DFT results

* monoclinic Al2InP3 in Cm, Sn_In (site 2 of 2), 1 out of 6: r2SCAN meta-GGA (remark: doubtful: it includes the strain energy of another functional's geometry) substitutional energy 1.53 eV
* hP12-WB2, Cl_B (site 1 of 3), 1 out of 32: PET-OMat-S (machine-learned potential) substitutional energy 5.87 eV
* trigonal Hg5CdS5Se in P3m1, P_S (site 3 of 5), 1 out of 15: DFT (PBE) (remark: doubtful: it includes the strain energy of another functional's geometry) substitutional energy 1.42 eV
* monoclinic ordered Sc0.5In0.125Al0.25Ga0.125N in P2/m, Zn_Al, 1 out of 4: DFT (PBEsol) substitutional energy 3.46 eV
* triclinic SnPbSe2 in P1, Bi_Pb (site 1 of 3), 1 out of 6: LAK (remark: doubtful: it includes the strain energy of another functional's geometry) substitutional energy 1.38 eV
* 2H-WTe2 in P63/mmc, S_Te, 1 out of 16: SevenNet-0 (machine-learned potential) (remark: doubtful: it includes the strain energy of another functional's geometry) substitutional energy -0.96 eV
* Cd4SeTe3 in R3m, Hg substituting for Cd (site 3 of 4), 1 in 16: PET-OMat-S (machine-learned potential) substitutional energy 0.78 eV
* CdHgTe2 in R3m, In substituting for Hg, 1 in 7: r2SCAN meta-GGA (remark: doubtful) substitutional energy -0.20 eV